amorphous Ga-Zn oxide (Ga:Zn = 1:5), O atom (bonded to 4 Zn at 1.94 to 2.03 Å), defect-free, quenched sample 4 by LAK on r²SCAN geometries (remark: such values missed their lab check; a learned potential made the glass) → quadrupole coupling C_Q of ¹⁷O -2.55 MHz
amorphous ternary oxide containing gallium and zinc in a mole ratio of 2 to 1, O atom (bonded to 3 Ga at 1.85 to 1.89 Å), pristine, quenched model 6 by LAK on r²SCAN geometries (remark: such values missed their lab check; a learned potential made the glass) → quadrupole coupling C_Q of ¹⁷O 5.48 MHz
amorphous In-Ga-Zn oxide (In:Ga:Zn = 3:2:1), O atom (bonded to 4 In at 2.16 to 2.24 Å), defect-free, quenched sample 7 by r²SCAN with semicore states (remark: such values missed their lab check; a learned potential made the glass) → quadrupole coupling C_Q of ¹⁷O 1.15 MHz
amorphous ternary oxide containing indium and gallium in a mole ratio of 1 to 1, O atom (bonded to 2 In and 1 Ga at 1.89 to 2.19 Å), pristine, quenched model 7 by LAK on r²SCAN geometries (remark: such values missed their lab check; a learned potential made the glass) → quadrupole coupling C_Q of ¹⁷O 4.04 MHz
amorphous ternary oxide containing indium and zinc in a mole ratio of 1 to 5, O atom (bonded to 4 Zn; 3.85 Å from the defect) at an O vacancy holding two H (charge +2; as one H on metal and a hydroxyl; the missing O was bonded to 2 In and 2 Zn; nearest metals Zn at 1.8 Å, In at 2.4 Å, In at 2.4 Å, Zn at 2.8 Å and Zn at 3.6 Å) by LAK on r²SCAN geometries (remark: such values missed their lab check; a learned potential made the glass) → quadrupole coupling C_Q of ¹⁷O 5.00 MHz
amorphous multicomponent oxide with In, Ga and Zn cations in a mole ratio of 1:2:1, O atom (bonded to 1 In, 1 Ga and 1 Zn; 3.59 Å from the defect) at an O vacancy (charge +2; the missing O was bonded to 1 In, 1 Ga and 1 Zn; nearest metals In at 2.1 Å, Zn at 2.3 Å, Ga at 2.6 Å, Ga at 3.7 Å and Ga at 3.9 Å) by r2SCAN (remark: such values missed their lab check; a learned potential made the glass) → quadrupole coupling C_Q of ¹⁷O 5.85 MHz, field-gradient asymmetry η 0.10
amorphous ternary oxide containing indium and zinc in a mole ratio of 2 to 1, O atom (bonded to 2 In and 2 Zn; 3.63 Å from the defect) at interstitial H (charge +1; as a hydroxyl; nearest metals Zn at 2.4 Å, In at 2.6 Å, In at 2.8 Å, In at 2.9 Å and In at 3.0 Å) by HSE06 on r²SCAN geometries (remark: such values missed their lab check; a learned potential made the glass; the structure isn't a minimum in HSE06) → quadrupole coupling C_Q of ¹⁷O 1.87 MHz
a-InGaZnO$_{4}$ model prepared by cooling at 3 K/ps, O atom (bonded to 2 In and 1 Ga; 3.29 Å from the defect) at interstitial H (charge +1; as a hydroxyl; nearest metals Ga at 2.2 Å, Zn at 2.4 Å, Zn at 2.4 Å, Zn at 2.5 Å and In at 2.7 Å) by r2SCAN (remark: such values missed their lab check; a learned potential made the glass) → quadrupole coupling C_Q of ¹⁷O 2.95 MHz, field-gradient asymmetry η 0.32
amorphous multicomponent oxide with In, Ga and Zn cations in a mole ratio of 3:1:1, O atom (bonded to 3 In and 1 Zn; 3.50 Å from the defect) at an O vacancy with one H 2.8 Å away (charge -1; as H on metal; the missing O was bonded to 3 In; the metals nearest to the vacant site are In at 1.6 Å, In at 1.8 Å, In at 2.3 Å, In at 3.2 Å and Ga at 3.6 Å) by r2SCAN (remark: such values missed their lab check; a learned potential made the glass; it may ionize in a larger cell; metals trap two of the electrons, and in HSE06 such forms are almost never as stable as charge +1) → quadrupole coupling C_Q of ¹⁷O 3.26 MHz, field-gradient asymmetry η 0.49
amorphous In-Ga oxide (In:Ga = 1:5), O atom (bonded to 3 Ga; 3.09 Å from the defect) at interstitial H (charge -1; as a hydroxyl; nearest metals Ga at 2.3 Å, Ga at 2.5 Å, Ga at 2.6 Å, Ga at 2.7 Å and Ga at 2.9 Å) by LAK on r²SCAN geometries (remark: such values missed their lab check; a learned potential made the glass; metals trap two of the electrons, and in HSE06 such forms are almost never as stable as charge +1; includes a lasting rearrangement of the glass) → quadrupole coupling C_Q of ¹⁷O 4.40 MHz
In$_{2}$O$_{3}$ in the amorphous phase, O atom (bonded to 3 In; to 4 In without the defect; 1.72 Å from the defect) at an O vacancy holding two H (charge +2; as one H on metal and a hydroxyl; the missing O was bonded to 4 In; nearest metals In at 2.0 Å, In at 2.3 Å, In at 2.4 Å, In at 2.9 Å and In at 4.0 Å) by LAK on r²SCAN geometries (remark: such values missed their lab check; a learned potential made the glass) → quadrupole coupling C_Q of ¹⁷O 4.03 MHz
amorphous In-Ga-Zn oxide (In:Ga:Zn = 1:4:1), O atom (bonded to 3 Ga and 1 Zn; 2.39 Å from the defect) at an O vacancy holding two H (charge +2; as one H on metal and a hydroxyl; the missing O was bonded to 1 In, 1 Ga and 2 Zn; nearest metals Zn at 1.9 Å, Zn at 2.0 Å, Ga at 2.2 Å, In at 2.4 Å and Ga at 3.5 Å) by HSE06 on r²SCAN geometries (remark: such values missed their lab check; a learned potential made the glass; the structure isn't a minimum in HSE06) → quadrupole coupling C_Q of ¹⁷O -1.47 MHz